{"compound": "C5RuSe5", "space_group": "C2/c", "method": "rVV10", "calculated band gap [eV]": 0.95}
{"compound": "La2SnO2", "space_group": "I4/mmm", "method": "r²SCAN", "volume [Å³ per atom]": 23.9}